Calculated properties

Crystal & Space group & Case & Theory & E$_{surf}$ [J/m^2] \\
\hline
L12 NbRu$_{3}$(110) slab & - & - & r2SCAN & 2.71 \\
Pd3Te2 & Cmcm & (100) surface & r2SCAN & 0.58 \\
K$_{2}$ZnSi$_{2}$O$_{6}$(111) slab & C222$_{1}$ & - & r2SCAN & 0.80 \\
NdNbO4 & C2/c & (22-1) surface & r2SCAN & 1.12 \\
CrSbO$_{4}$ (chromium antimonate) & I4$_{1}$md & (100) facet & r2SCAN & 1.39 \\
MoAl$_{5}$(0001) slab & R-3c & - & r2SCAN & 1.60 \\
CuBe2GaS4 & I-42m & (101) surface & r2SCAN & 0.71 \\
S$_{4}$N$_{4}$ (tetrasulfur tetranitride) & I-42m & (211) facet & r2SCAN & 0.03 \\
Ag$_{2}$MnGeS$_{4}$(101) slab & I-4 & - & r2SCAN & 0.45 \\
LaSnO(103) slab & P4/nmm & - & r2SCAN+rVV10 & 0.98 \\
MgMnSiO$_{4}$ (magnesium manganese silicate) & Imma & (110) facet & r2SCAN & 0.41 \\
Zn5SeS4 & I-4m2 & (001) surface & r2SCAN & 0.71 \\